Relaxed structures from a DFT study of Mn at the coincidence interface of Ir(111) with bcc Ta(110)

They can include metastable forms and reference structures, such as a clean host or a free molecule. Learned potentials proposed many of the starting structures, and made any amorphous part.

A periodic cell (Ir71MnTa40, net moment 3 μB), relaxed in r2SCAN with the first 22 atoms held:
112
Lattice="-4.078 7.0634 0 -6.7967 -7.0634 0 -0.947 -0.6161 22.7645" pbc="T T T"
Ta -8.378 -6.227 19.543
Ta -6.576 -2.019 19.515
Ta -7.019 0.836 19.543
Ta -5.216 5.044 19.515
Ta -5.884 -4.932 19.557
Ta -8.95 -3.5 19.553
Ta -9.434 -0.747 19.55
Ta -3.997 -0.747 19.55
Ta -4.524 2.131 19.557
Ta -7.591 3.563 19.553
Ir -7.077 -4.745 21.827
Ir -8.327 -2.372 21.829
Ir -5.56 -2.445 21.777
Ir -2.89 -2.372 21.829
Ir -2.92 2.25 21.818
Ir -8.357 2.25 21.818
Ir -5.717 2.318 21.827
Ir -4.201 4.618 21.777
Ir -7.022 -0.145 21.869
Ir -1.585 -0.145 21.869
Ir -9.772 0.006 21.919
Ir -4.335 0.006 21.919
Ir -7.434 -4.967 1.342
Ir -8.762 -2.612 1.336
Ir -6.062 -2.584 1.32
Ir -3.32 -2.61 1.349
Ir -10.139 -0.255 1.339
Ir -4.702 -0.257 1.336
Ir -6.075 2.095 1.341
Ir -4.694 4.484 1.312
Ir -7.453 -0.218 1.357
Ir -2.015 -0.217 1.355
Ir -8.808 2.148 1.359
Ir -3.372 2.149 1.362
Ir -7.413 -3.378 3.545
Ir -3.351 -1.035 3.545
Ir -6.062 3.685 3.546
Ir -6.076 -5.737 3.555
Ir -4.707 -3.368 3.555
Ir -8.789 -1.033 3.554
Ir -6.071 -1.022 3.554
Ir -7.434 1.332 3.556
Ir -4.712 1.327 3.552
Ir -2.001 1.333 3.556
Ir -3.347 3.696 3.555
Ir -4.713 6.039 3.554
Ir -8.792 -4.165 5.77
Ir -6.068 -4.173 5.763
Ir -10.149 -1.814 5.774
Ir -7.424 -1.815 5.771
Ir -4.705 -1.807 5.768
Ir -1.989 -1.813 5.773
Ir -8.792 0.528 5.767
Ir -6.072 0.548 5.77
Ir -3.358 0.542 5.775
Ir -0.652 0.546 5.777
Ir -7.423 2.905 5.766
Ir -4.703 2.892 5.76
Ir -7.417 -4.933 7.979
Ir -8.794 -2.589 7.976
Ir -6.05 -2.625 7.962
Ir -3.355 -2.58 7.977
Ir -7.437 -0.253 8.006
Ir -10.179 -0.227 7.981
Ir -4.738 -0.222 7.975
Ir -2.009 -0.247 8.008
Ir -8.768 2.076 7.957
Ir -6.073 2.114 7.973
Mn -3.328 2.062 7.971
Ir -4.671 4.422 7.957
Ir -4.666 -3.461 10.166
Ir -7.426 -3.326 10.198
Ir -6.107 -1.089 10.25
Ir -3.304 3.557 10.166
Ir -6.045 3.74 10.188
Ir -4.735 5.975 10.245
Ir -6.069 -5.712 10.262
Ir -8.876 -1.021 10.271
Ir -3.437 -1.013 10.266
Ir -7.355 1.278 10.287
Ir -4.714 1.346 10.26
Ir -1.901 1.274 10.303
Ta -7.424 -4.24 12.547
Ta -5.007 -2.664 12.527
Ta -2.436 -1.399 12.55
Ta -10.959 0.097 12.524
Ta -5.515 0.095 12.522
Ta -8.568 1.522 12.534
Ta -3.133 1.524 12.53
Ta -6.064 2.819 12.539
Ta -3.645 4.407 12.51
Ta -7.872 -1.393 12.555
Ta -5.93 -4.883 14.892
Ta -8.932 -3.459 14.856
Ta -6.468 -2.059 14.89
Ta -9.452 -0.64 14.889
Ta -4.014 -0.639 14.889
Ta -7.028 0.779 14.892
Ta -1.593 0.779 14.892
Ta -4.572 2.186 14.885
Ta -7.569 3.601 14.859
Ta -5.11 5.008 14.888
Ta -7.418 -4.187 17.195
Ta -4.998 -2.766 17.181
Ta -7.981 -1.349 17.187
Ta -2.544 -1.349 17.185
Ta -10.957 0.053 17.22
Ta -5.52 0.054 17.221
Ta -8.518 1.474 17.196
Ta -3.082 1.474 17.193
Ta -6.059 2.877 17.193
Ta -3.639 4.297 17.18

A periodic cell (Ir71MnTa40, net moment 2.7 μB), relaxed in r2SCAN with the first 22 atoms held:
112
Lattice="-4.078 7.0634 0 -6.7967 -7.0634 0 -0.947 -0.6161 22.7645" pbc="T T T"
Ta -8.378 -6.227 19.543
Ta -6.576 -2.019 19.515
Ta -7.019 0.836 19.543
Ta -5.216 5.044 19.515
Ta -5.884 -4.932 19.557
Ta -8.95 -3.5 19.553
Ta -9.434 -0.747 19.55
Ta -3.997 -0.747 19.55
Ta -4.524 2.131 19.557
Ta -7.591 3.563 19.553
Ir -7.077 -4.745 21.827
Ir -8.327 -2.372 21.829
Ir -5.56 -2.445 21.777
Ir -2.89 -2.372 21.829
Ir -2.92 2.25 21.818
Ir -8.357 2.25 21.818
Ir -5.717 2.318 21.827
Ir -4.201 4.618 21.777
Ir -7.022 -0.145 21.869
Ir -1.585 -0.145 21.869
Ir -9.772 0.006 21.919
Ir -4.335 0.006 21.919
Ir -7.429 -4.963 1.343
Ir -8.753 -2.609 1.337
Ir -6.048 -2.577 1.312
Ir -3.317 -2.609 1.337
Ir -10.136 -0.253 1.338
Ir -4.692 -0.249 1.349
Ir -6.071 2.099 1.341
Ir -4.691 4.486 1.316
Ir -7.454 -0.218 1.359
Ir -2.008 -0.215 1.355
Ir -8.802 2.153 1.36
Ir -3.365 2.154 1.358
Ir -8.775 -1.023 3.546
Ir -3.345 -1.026 3.548
Ir -4.705 1.327 3.545
Ir -6.065 -5.734 3.554
Ir -7.41 -3.376 3.553
Ir -4.696 -3.361 3.556
Ir -6.064 -1.021 3.551
Ir -7.425 1.341 3.556
Ir -1.99 1.338 3.559
Ir -6.047 3.688 3.552
Ir -3.339 3.703 3.555
Ir -4.703 6.042 3.554
Ir -7.429 -6.522 5.778
Ir -8.78 -4.158 5.773
Ir -6.051 -4.165 5.765
Ir -10.139 -1.805 5.773
Ir -7.418 -1.807 5.766
Ir -4.693 -1.795 5.768
Ir -1.969 -1.814 5.776
Ir -8.779 0.534 5.768
Ir -6.066 0.549 5.771
Ir -3.344 0.536 5.768
Ir -7.404 2.908 5.77
Ir -4.694 2.904 5.767
Ir -7.416 -4.927 7.979
Ir -8.767 -2.568 7.979
Ir -6.028 -2.612 7.96
Ir -3.354 -2.583 7.977
Ir -1.99 -0.255 8.001
Ir -10.167 -0.223 7.978
Ir -7.435 -0.248 8.003
Ir -4.722 -0.212 7.978
Ir -8.75 2.091 7.963
Ir -3.323 2.096 7.958
Ir -6.047 2.154 7.974
Mn -4.665 4.459 7.963
Ir -4.641 -3.451 10.174
Ir -7.388 -3.307 10.212
Ir -6.093 -1.069 10.241
Ir -3.286 3.626 10.155
Ir -6.009 3.767 10.206
Ir -4.726 5.984 10.236
Ir -6.069 -5.692 10.264
Ir -8.867 -1.003 10.278
Ir -3.411 -0.999 10.266
Ir -7.349 1.298 10.274
Ir -1.906 1.302 10.274
Ir -4.706 1.38 10.256
Ta -7.463 -4.283 12.54
Ta -5.054 -2.7 12.53
Ta -10.991 0.058 12.521
Ta -5.542 0.063 12.524
Ta -8.602 1.475 12.526
Ta -3.158 1.481 12.524
Ta -6.126 2.783 12.531
Ta -3.714 4.359 12.519
Ta -7.905 -1.435 12.559
Ta -2.479 -1.428 12.563
Ta -5.955 -4.911 14.888
Ta -8.96 -3.489 14.855
Ta -6.494 -2.085 14.891
Ta -9.478 -0.666 14.889
Ta -4.041 -0.665 14.895
Ta -7.055 0.753 14.885
Ta -1.618 0.754 14.886
Ta -4.597 2.155 14.882
Ta -7.599 3.574 14.865
Ta -5.135 4.977 14.887
Ta -7.432 -4.201 17.193
Ta -5.011 -2.781 17.182
Ta -7.995 -1.363 17.187
Ta -2.556 -1.362 17.188
Ta -10.968 0.04 17.218
Ta -5.532 0.042 17.22
Ta -8.53 1.461 17.193
Ta -3.093 1.462 17.193
Ta -6.071 2.863 17.194
Ta -3.651 4.283 17.178

A periodic cell (Ir71MnTa40, net moment 2.9 μB), relaxed in r2SCAN with the first 22 atoms held:
112
Lattice="-4.078 7.0634 0 -6.7967 -7.0634 0 -0.947 -0.6161 22.7645" pbc="T T T"
Ta -8.378 -6.227 19.543
Ta -6.576 -2.019 19.515
Ta -7.019 0.836 19.543
Ta -5.216 5.044 19.515
Ta -5.884 -4.932 19.557
Ta -8.95 -3.5 19.553
Ta -9.434 -0.747 19.55
Ta -3.997 -0.747 19.55
Ta -4.524 2.131 19.557
Ta -7.591 3.563 19.553
Ir -7.077 -4.745 21.827
Ir -8.327 -2.372 21.829
Ir -5.56 -2.445 21.777
Ir -2.89 -2.372 21.829
Ir -2.92 2.25 21.818
Ir -8.357 2.25 21.818
Ir -5.717 2.318 21.827
Ir -4.201 4.618 21.777
Ir -7.022 -0.145 21.869
Ir -1.585 -0.145 21.869
Ir -9.772 0.006 21.919
Ir -4.335 0.006 21.919
Ir -7.434 -4.961 1.346
Ir -8.757 -2.606 1.336
Ir -6.055 -2.574 1.312
Ir -3.327 -2.609 1.343
Ir -10.137 -0.249 1.337
Ir -4.7 -0.248 1.34
Ir -6.074 2.101 1.343
Ir -4.692 4.49 1.322
Ir -7.452 -0.213 1.356
Ir -2.016 -0.212 1.354
Ir -8.807 2.154 1.357
Ir -3.371 2.154 1.357
Ir -4.7 -3.353 3.547
Ir -3.348 3.709 3.546
Ir -4.712 6.045 3.545
Ir -6.075 -5.729 3.553
Ir -7.416 -3.373 3.552
Ir -8.787 -1.022 3.554
Ir -6.071 -1.017 3.553
Ir -3.348 -1.018 3.553
Ir -7.437 1.342 3.558
Ir -4.712 1.337 3.554
Ir -1.996 1.343 3.556
Ir -6.058 3.691 3.551
Ir -7.439 -6.502 5.772
Ir -8.777 -4.159 5.77
Ir -6.067 -4.162 5.763
Ir -10.146 -1.793 5.768
Ir -7.425 -1.809 5.776
Ir -4.707 -1.796 5.77
Ir -1.983 -1.803 5.771
Ir -8.797 0.542 5.774
Ir -3.344 0.546 5.768
Ir -6.078 0.555 5.773
Ir -7.426 2.911 5.763
Ir -4.697 2.91 5.762
Mn -7.421 -4.918 7.988
Ir -8.778 -2.578 7.976
Ir -6.045 -2.612 7.963
Ir -3.359 -2.573 7.977
Ir -10.181 -0.194 7.978
Ir -7.446 -0.242 8.008
Ir -4.731 -0.208 7.983
Ir -2.004 -0.236 8.001
Ir -8.757 2.101 7.957
Ir -6.06 2.146 7.974
Ir -3.335 2.082 7.96
Ir -4.673 4.463 7.96
Ir -3.293 3.629 10.146
Ir -4.668 -3.435 10.155
Ir -7.417 -3.28 10.233
Ir -6.119 -1.051 10.241
Ir -6.053 3.78 10.21
Ir -4.754 6.022 10.232
Ir -6.088 -5.665 10.278
Ir -8.879 -0.974 10.302
Ir -3.445 -0.982 10.297
Ir -7.368 1.317 10.257
Ir -1.923 1.332 10.259
Ir -4.725 1.387 10.274
Ta -7.443 -4.311 12.54
Ta -5.04 -2.712 12.528
Ta -10.954 0.026 12.532
Ta -5.523 0.042 12.526
Ta -8.584 1.469 12.524
Ta -3.146 1.467 12.52
Ta -6.091 2.766 12.533
Ta -3.68 4.344 12.522
Ta -7.894 -1.446 12.567
Ta -2.457 -1.443 12.565
Ta -5.941 -4.92 14.89
Ta -8.946 -3.504 14.856
Ta -6.482 -2.097 14.891
Ta -9.465 -0.679 14.899
Ta -4.03 -0.676 14.897
Ta -7.046 0.743 14.883
Ta -1.607 0.741 14.883
Ta -4.589 2.143 14.888
Ta -7.586 3.563 14.858
Ta -5.122 4.967 14.889
Ta -7.426 -4.206 17.194
Ta -5.005 -2.786 17.181
Ta -7.989 -1.368 17.188
Ta -2.551 -1.367 17.188
Ta -10.963 0.037 17.221
Ta -5.526 0.037 17.22
Ta -8.525 1.456 17.194
Ta -3.088 1.457 17.193
Ta -6.066 2.858 17.192
Ta -3.645 4.277 17.18

A periodic cell (Ir71MnTa40, net moment 3 μB), relaxed in r2SCAN with the first 22 atoms held:
112
Lattice="-4.078 7.0634 0 -6.7967 -7.0634 0 -0.947 -0.6161 22.7645" pbc="T T T"
Ta -8.378 -6.227 19.543
Ta -6.576 -2.019 19.515
Ta -7.019 0.836 19.543
Ta -5.216 5.044 19.515
Ta -5.884 -4.932 19.557
Ta -8.95 -3.5 19.553
Ta -9.434 -0.747 19.55
Ta -3.997 -0.747 19.55
Ta -4.524 2.131 19.557
Ta -7.591 3.563 19.553
Ir -7.077 -4.745 21.827
Ir -8.327 -2.372 21.829
Ir -5.56 -2.445 21.777
Ir -2.89 -2.372 21.829
Ir -2.92 2.25 21.818
Ir -8.357 2.25 21.818
Ir -5.717 2.318 21.827
Ir -4.201 4.618 21.777
Ir -7.022 -0.145 21.869
Ir -1.585 -0.145 21.869
Ir -9.772 0.006 21.919
Ir -4.335 0.006 21.919
Ir -7.441 -4.965 1.348
Ir -8.762 -2.606 1.338
Ir -6.058 -2.576 1.311
Ir -3.324 -2.606 1.335
Ir -10.141 -0.252 1.339
Ir -4.703 -0.251 1.342
Ir -6.074 2.101 1.341
Ir -4.698 4.487 1.313
Ir -7.455 -0.215 1.354
Ir -2.017 -0.215 1.352
Ir -8.807 2.155 1.367
Ir -3.374 2.154 1.358
Ir -4.71 -3.361 3.549
Ir -3.356 -1.024 3.549
Ir -7.445 1.343 3.547
Ir -6.078 -5.731 3.554
Ir -7.42 -3.37 3.551
Ir -8.79 -1.023 3.553
Ir -6.074 -1.016 3.551
Ir -4.719 1.332 3.555
Ir -1.997 1.344 3.55
Ir -6.062 3.689 3.551
Ir -3.352 3.702 3.556
Ir -4.717 6.045 3.552
Ir -8.788 -4.154 5.767
Ir -6.064 -4.163 5.766
Ir -10.152 -1.796 5.769
Ir -7.422 -1.798 5.77
Ir -4.715 -1.79 5.765
Ir -2.001 -1.802 5.772
Ir -8.791 0.544 5.765
Ir -6.076 0.544 5.778
Ir -3.361 0.537 5.761
Ir -0.651 0.553 5.767
Ir -7.43 2.908 5.77
Ir -4.71 2.893 5.771
Ir -7.436 -4.926 7.973
Ir -8.801 -2.567 7.974
Ir -6.054 -2.596 7.96
Ir -3.374 -2.55 7.974
Ir -7.459 -0.254 8.004
Ir -10.181 -0.213 7.983
Mn -4.752 -0.209 8.008
Ir -2.001 -0.236 7.994
Ir -8.766 2.092 7.96
Ir -6.062 2.136 7.97
Ir -3.345 2.078 7.961
Ir -4.696 4.458 7.963
Ir -4.689 -3.424 10.146
Ir -7.443 -3.295 10.202
Ir -7.373 1.313 10.241
Ir -1.957 1.309 10.247
Ir -3.33 3.632 10.154
Ir -6.08 3.779 10.208
Ir -6.102 -5.682 10.263
Ir -6.145 -1.067 10.271
Ir -8.897 -0.984 10.314
Ir -3.478 -0.974 10.307
Ir -4.743 1.397 10.292
Ir -4.775 5.999 10.252
Ta -7.42 -4.287 12.532
Ta -5.006 -2.706 12.533
Ta -10.929 0.048 12.527
Ta -5.481 0.045 12.532
Ta -8.562 1.486 12.518
Ta -3.122 1.494 12.532
Ta -6.062 2.778 12.535
Ta -3.652 4.365 12.533
Ta -7.868 -1.429 12.569
Ta -2.438 -1.423 12.554
Ta -5.927 -4.911 14.886
Ta -8.923 -3.489 14.857
Ta -6.461 -2.087 14.891
Ta -9.447 -0.668 14.899
Ta -4.007 -0.669 14.903
Ta -7.026 0.753 14.884
Ta -1.589 0.75 14.885
Ta -4.568 2.156 14.887
Ta -7.563 3.573 14.857
Ta -5.103 4.977 14.895
Ta -7.416 -4.201 17.193
Ta -4.995 -2.782 17.181
Ta -7.979 -1.362 17.187
Ta -2.54 -1.362 17.189
Ta -10.954 0.042 17.22
Ta -5.517 0.043 17.222
Ta -8.515 1.46 17.193
Ta -3.079 1.461 17.195
Ta -6.058 2.863 17.193
Ta -3.636 4.282 17.181

A periodic cell (Ir71MnTa40, net moment 2.7 μB), relaxed in r2SCAN with the first 22 atoms held:
112
Lattice="-4.078 7.0634 0 -6.7967 -7.0634 0 -0.947 -0.6161 22.7645" pbc="T T T"
Ta -8.378 -6.227 19.543
Ta -6.576 -2.019 19.515
Ta -7.019 0.836 19.543
Ta -5.216 5.044 19.515
Ta -5.884 -4.932 19.557
Ta -8.95 -3.5 19.553
Ta -9.434 -0.747 19.55
Ta -3.997 -0.747 19.55
Ta -4.524 2.131 19.557
Ta -7.591 3.563 19.553
Ir -7.077 -4.745 21.827
Ir -8.327 -2.372 21.829
Ir -5.56 -2.445 21.777
Ir -2.89 -2.372 21.829
Ir -2.92 2.25 21.818
Ir -8.357 2.25 21.818
Ir -5.717 2.318 21.827
Ir -4.201 4.618 21.777
Ir -7.022 -0.145 21.869
Ir -1.585 -0.145 21.869
Ir -9.772 0.006 21.919
Ir -4.335 0.006 21.919
Ir -7.434 -4.962 1.342
Ir -8.761 -2.608 1.341
Ir -6.056 -2.577 1.312
Ir -3.324 -2.608 1.338
Ir -10.137 -0.252 1.338
Ir -4.706 -0.254 1.342
Ir -6.076 2.102 1.344
Ir -4.697 4.486 1.311
Ir -7.454 -0.214 1.356
Ir -2.013 -0.212 1.363
Ir -8.81 2.153 1.36
Ir -3.373 2.154 1.358
Ir -6.071 -1.016 3.548
Ir -2.002 1.334 3.55
Ir -4.717 6.046 3.545
Ir -6.076 -5.731 3.556
Ir -7.421 -3.374 3.551
Ir -4.71 -3.361 3.556
Ir -8.791 -1.026 3.554
Ir -3.355 -1.028 3.551
Ir -7.439 1.337 3.559
Ir -4.716 1.335 3.555
Ir -6.059 3.69 3.551
Ir -3.347 3.704 3.553
Ir -7.443 -6.512 5.772
Ir -8.788 -4.153 5.765
Ir -6.071 -4.161 5.771
Ir -10.146 -1.805 5.772
Ir -7.436 -1.811 5.776
Ir -4.718 -1.798 5.766
Ir -1.987 -1.799 5.766
Ir -8.796 0.527 5.776
Ir -6.084 0.55 5.773
Ir -3.354 0.535 5.768
Ir -7.427 2.907 5.77
Ir -4.699 2.905 5.763
Ir -7.436 -4.902 7.968
Mn -8.8 -2.558 7.978
Ir -6.033 -2.6 7.963
Ir -3.358 -2.568 7.979
Ir -7.453 -0.252 8.011
Ir -10.172 -0.219 7.98
Ir -4.747 -0.218 7.981
Ir -2.003 -0.239 8.003
Ir -8.773 2.088 7.966
Ir -6.06 2.144 7.976
Ir -3.336 2.095 7.954
Ir -4.694 4.449 7.957
Ir -3.306 3.645 10.14
Ir -4.677 -3.44 10.168
Ir -7.454 -3.282 10.199
Ir -1.936 1.328 10.238
Ir -6.069 3.775 10.216
Ir -4.752 6.001 10.238
Ir -6.091 -5.678 10.265
Ir -6.132 -1.067 10.253
Ir -8.888 -0.982 10.325
Ir -3.449 -0.988 10.296
Ir -7.373 1.321 10.252
Ir -4.731 1.383 10.266
Ta -7.409 -4.284 12.52
Ta -5.001 -2.693 12.537
Ta -10.933 0.045 12.524
Ta -5.493 0.056 12.526
Ta -8.566 1.493 12.524
Ta -3.118 1.489 12.521
Ta -6.066 2.782 12.538
Ta -3.65 4.358 12.522
Ta -7.869 -1.427 12.574
Ta -2.437 -1.422 12.563
Ta -8.921 -3.49 14.849
Ta -5.928 -4.906 14.886
Ta -6.463 -2.082 14.893
Ta -9.449 -0.664 14.898
Ta -4.01 -0.665 14.9
Ta -7.027 0.756 14.885
Ta -1.589 0.754 14.882
Ta -4.565 2.155 14.884
Ta -7.565 3.575 14.862
Ta -5.102 4.979 14.885
Ta -7.418 -4.2 17.192
Ta -4.996 -2.78 17.183
Ta -7.981 -1.362 17.186
Ta -2.542 -1.361 17.188
Ta -10.955 0.043 17.22
Ta -5.518 0.044 17.221
Ta -8.517 1.462 17.194
Ta -3.079 1.461 17.194
Ta -6.057 2.865 17.193
Ta -3.636 4.283 17.178

A periodic cell (Ir71MnTa40, net moment 2.8 μB), relaxed in r2SCAN with the first 22 atoms held:
112
Lattice="-4.078 7.0634 0 -6.7967 -7.0634 0 -0.947 -0.6161 22.7645" pbc="T T T"
Ta -8.378 -6.227 19.543
Ta -6.576 -2.019 19.515
Ta -7.019 0.836 19.543
Ta -5.216 5.044 19.515
Ta -5.884 -4.932 19.557
Ta -8.95 -3.5 19.553
Ta -9.434 -0.747 19.55
Ta -3.997 -0.747 19.55
Ta -4.524 2.131 19.557
Ta -7.591 3.563 19.553
Ir -7.077 -4.745 21.827
Ir -8.327 -2.372 21.829
Ir -5.56 -2.445 21.777
Ir -2.89 -2.372 21.829
Ir -2.92 2.25 21.818
Ir -8.357 2.25 21.818
Ir -5.717 2.318 21.827
Ir -4.201 4.618 21.777
Ir -7.022 -0.145 21.869
Ir -1.585 -0.145 21.869
Ir -9.772 0.006 21.919
Ir -4.335 0.006 21.919
Ir -8.76 -2.61 1.336
Ir -6.054 -2.577 1.312
Ir -3.322 -2.609 1.338
Ir -10.139 -0.255 1.337
Ir -4.7 -0.254 1.338
Ir -6.076 2.099 1.342
Ir -4.696 4.487 1.314
Ir -7.43 -4.961 1.351
Ir -7.453 -0.217 1.357
Ir -2.015 -0.217 1.355
Ir -3.375 2.149 1.363
Ir -8.806 2.152 1.357
Ir -6.077 -5.732 3.548
Ir -7.418 -3.379 3.544
Ir -4.709 1.334 3.545
Ir -4.707 -3.364 3.555
Ir -8.787 -1.027 3.552
Ir -6.074 -1.021 3.551
Ir -3.353 -1.027 3.553
Ir -7.436 1.336 3.556
Ir -1.998 1.336 3.557
Ir -6.059 3.684 3.553
Ir -3.346 3.703 3.556
Ir -4.711 6.043 3.552
Ir -7.437 -6.509 5.769
Ir -8.78 -4.158 5.771
Ir -6.064 -4.167 5.766
Ir -10.139 -1.796 5.771
Ir -7.429 -1.799 5.771
Ir -4.719 -1.801 5.773
Ir -1.99 -1.808 5.769
Ir -8.784 0.53 5.77
Ir -6.081 0.546 5.764
Ir -3.358 0.533 5.761
Ir -7.428 2.895 5.777
Ir -4.702 2.896 5.765
Ir -7.418 -4.926 7.976
Ir -8.798 -2.564 7.978
Ir -6.05 -2.604 7.958
Ir -3.366 -2.58 7.981
Mn -7.443 -0.26 8.02
Ir -2.01 -0.251 8.002
Ir -10.19 -0.229 7.979
Ir -4.733 -0.211 7.974
Ir -8.756 2.064 7.962
Ir -6.066 2.129 7.973
Ir -3.337 2.079 7.959
Ir -4.683 4.452 7.961
Ir -4.675 -3.453 10.161
Ir -7.428 -3.288 10.2
Ir -3.325 3.61 10.159
Ir -6.07 3.76 10.203
Ir -6.08 -5.701 10.252
Ir -6.118 -1.072 10.255
Ir -8.899 -1.013 10.318
Ir -3.45 -1.012 10.295
Ir -7.374 1.284 10.278
Ir -1.931 1.298 10.258
Ir -4.741 1.355 10.257
Ir -4.762 5.988 10.251
Ta -7.43 -4.268 12.532
Ta -5.013 -2.684 12.53
Ta -10.947 0.073 12.526
Ta -5.494 0.07 12.534
Ta -8.572 1.503 12.533
Ta -3.128 1.505 12.522
Ta -6.071 2.791 12.536
Ta -3.655 4.381 12.527
Ta -7.863 -1.408 12.567
Ta -2.439 -1.415 12.564
Ta -5.932 -4.896 14.886
Ta -8.928 -3.476 14.853
Ta -6.467 -2.074 14.892
Ta -9.452 -0.654 14.893
Ta -4.012 -0.655 14.899
Ta -7.028 0.766 14.892
Ta -1.593 0.766 14.887
Ta -4.571 2.168 14.885
Ta -7.569 3.585 14.859
Ta -5.108 4.989 14.891
Ta -7.419 -4.195 17.192
Ta -4.997 -2.776 17.183
Ta -7.982 -1.356 17.187
Ta -2.543 -1.356 17.187
Ta -10.957 0.049 17.22
Ta -5.52 0.047 17.222
Ta -8.519 1.467 17.195
Ta -3.081 1.466 17.193
Ta -6.059 2.868 17.193
Ta -3.638 4.288 17.18

A periodic cell (Ir71MnTa40, net moment 2.8 μB), relaxed in r2SCAN with the first 22 atoms held:
112
Lattice="-4.078 7.0634 0 -6.7967 -7.0634 0 -0.947 -0.6161 22.7645" pbc="T T T"
Ta -8.378 -6.227 19.543
Ta -6.576 -2.019 19.515
Ta -7.019 0.836 19.543
Ta -5.216 5.044 19.515
Ta -5.884 -4.932 19.557
Ta -8.95 -3.5 19.553
Ta -9.434 -0.747 19.55
Ta -3.997 -0.747 19.55
Ta -4.524 2.131 19.557
Ta -7.591 3.563 19.553
Ir -7.077 -4.745 21.827
Ir -8.327 -2.372 21.829
Ir -5.56 -2.445 21.777
Ir -2.89 -2.372 21.829
Ir -2.92 2.25 21.818
Ir -8.357 2.25 21.818
Ir -5.717 2.318 21.827
Ir -4.201 4.618 21.777
Ir -7.022 -0.145 21.869
Ir -1.585 -0.145 21.869
Ir -9.772 0.006 21.919
Ir -4.335 0.006 21.919
Ir -7.426 -4.968 1.341
Ir -8.752 -2.612 1.34
Ir -6.047 -2.58 1.313
Ir -3.314 -2.612 1.339
Ir -10.131 -0.256 1.339
Ir -4.694 -0.256 1.339
Ir -6.066 2.097 1.343
Ir -4.687 4.483 1.314
Ir -7.446 -0.219 1.356
Ir -2.009 -0.219 1.356
Ir -8.799 2.15 1.358
Ir -3.362 2.148 1.361
Ir -6.058 -5.738 3.55
Ir -6.058 -1.026 3.549
Ir -7.401 -3.381 3.55
Ir -4.692 -3.367 3.554
Ir -8.775 -1.032 3.555
Ir -3.337 -1.033 3.551
Ir -7.423 1.333 3.554
Ir -4.703 1.326 3.555
Ir -1.984 1.334 3.554
Ir -6.045 3.683 3.552
Ir -3.335 3.697 3.554
Ir -4.699 6.038 3.55
Ir -7.424 -6.52 5.76
Ir -8.766 -4.173 5.754
Ir -6.042 -4.176 5.769
Ir -10.128 -1.806 5.767
Ir -7.405 -1.816 5.768
Ir -4.69 -1.808 5.77
Ir -1.966 -1.814 5.774
Ir -8.772 0.526 5.768
Ir -6.056 0.546 5.758
Ir -3.334 0.528 5.762
Ir -7.407 2.896 5.772
Ir -4.686 2.892 5.768
Ir -7.406 -4.938 7.978
Ir -8.771 -2.596 7.968
Ir -6.019 -2.625 7.969
Ir -3.329 -2.586 7.986
Ir -7.412 -0.26 7.993
Ir -1.98 -0.252 8.005
Ir -10.143 -0.236 7.994
Ir -4.718 -0.223 7.976
Ir -8.749 2.066 7.972
Ir -6.048 2.124 7.99
Ir -3.309 2.073 7.963
Ir -4.65 4.441 7.967
Mn -8.882 -0.987 10.144
Ir -4.63 -3.465 10.177
Ir -7.4 -3.272 10.204
Ir -6.066 -1.076 10.231
Ir -3.281 3.62 10.178
Ir -6.022 3.75 10.217
Ir -6.057 -5.704 10.269
Ir -3.413 -1.005 10.28
Ir -7.362 1.249 10.32
Ir -1.894 1.297 10.277
Ir -4.709 1.354 10.27
Ir -4.732 5.98 10.259
Ta -6.935 -6.966 12.524
Ta -7.483 -4.229 12.539
Ta -5.063 -2.685 12.523
Ta -7.916 -1.384 12.534
Ta -5.56 0.078 12.535
Ta -8.612 1.514 12.543
Ta -3.158 1.491 12.528
Ta -3.702 4.382 12.529
Ta -2.479 -1.423 12.571
Ta -6.103 2.8 12.553
Ta -5.969 -4.886 14.889
Ta -8.967 -3.47 14.865
Ta -6.522 -2.055 14.861
Ta -4.045 -0.65 14.897
Ta -9.477 -0.644 14.879
Ta -7.059 0.781 14.901
Ta -1.623 0.77 14.894
Ta -4.593 2.169 14.895
Ta -7.602 3.595 14.866
Ta -5.135 4.998 14.897
Ta -7.435 -4.189 17.195
Ta -5.02 -2.769 17.176
Ta -2.561 -1.356 17.192
Ta -7.998 -1.349 17.184
Ta -5.534 0.049 17.222
Ta -10.969 0.051 17.218
Ta -8.533 1.475 17.197
Ta -3.093 1.469 17.196
Ta -6.073 2.871 17.197
Ta -3.652 4.293 17.183
